{"compound": "Mn14FeCo", "space_group": "P4/mmm", "method": "DFT-r2SCAN", "Mn–Co nearest-neighbor distance [Å]": 2.62, "Mn–Fe nearest-neighbor distance [Å]": 2.62, "nearest-neighbour Mn–Mn distance [Å]": 2.62}
{"compound": "Ba3La2PuTe6", "space_group": "C2/m", "method": "r2SCAN+rVV10", "Pu–Te nearest-neighbor distance [Å]": 3.23, "La–Te nearest-neighbor distance [Å]": 3.25, "Ba–Te nearest-neighbor distance [Å]": 3.44}
{"compound": "NaTl3In4I8", "space_group": "R-3m", "method": "r2SCAN+rVV10", "Na–I nearest-neighbor distance [Å]": 3.31, "In–I nearest-neighbor distance [Å]": 3.42, "Tl–I nearest-neighbor distance [Å]": 3.45}
{"compound": "La7ZnP2", "space_group": "Pmc21", "method": "r2SCAN+rVV10", "La–P nearest-neighbor distance [Å]": 2.97, "La–Zn nearest-neighbor distance [Å]": 3.23}
{"compound": "IrPd8", "space_group": "I4/mmm", "method": "DFT-r2SCAN", "nearest-neighbour Pd–Pd distance [Å]": 2.72, "Ir–Pd nearest-neighbor distance [Å]": 2.74}
{"compound": "LaY3N4", "space_group": "P2/c", "method": "DFT-r2SCAN", "Y–N nearest-neighbor distance [Å]": 2.42, "La–N nearest-neighbor distance [Å]": 2.55}
{"compound": "CsRb2KAu4", "space_group": "R-3m", "method": "DFT-r2SCAN", "K–Au nearest-neighbor distance [Å]": 3.42, "Rb–Au nearest-neighbor distance [Å]": 3.45, "Cs–Au nearest-neighbor distance [Å]": 3.60}
{"compound": "PrRe4Si2", "space_group": "Cmmm", "method": "DFT-r2SCAN", "nearest-neighbour Si–Si distance [Å]": 2.52, "Re–Si nearest-neighbor distance [Å]": 2.53, "Pr–Si nearest-neighbor distance [Å]": 3.20}
{"compound": "Sr3P2", "space_group": "P-3m1", "method": "r2SCAN+rVV10", "Sr–P nearest-neighbor distance [Å]": 3.01}
{"compound": "VP", "space_group": "Pnma", "method": "DFT-r2SCAN", "V–P nearest-neighbor distance [Å]": 2.36}
{"compound": "Zr2Ta3Ga4", "space_group": "P2_1/c", "method": "DFT-r2SCAN", "nearest-neighbour Ga–Ga distance [Å]": 2.51, "Ta–Ga nearest-neighbor distance [Å]": 2.59, "Zr–Ga nearest-neighbor distance [Å]": 2.75}
{"compound": "Hf3CuAu2Zn3", "space_group": "P-62m", "method": "DFT-r2SCAN", "Cu–Zn nearest-neighbor distance [Å]": 2.50, "Au–Zn nearest-neighbor distance [Å]": 2.72, "Hf–Cu nearest-neighbor distance [Å]": 2.79}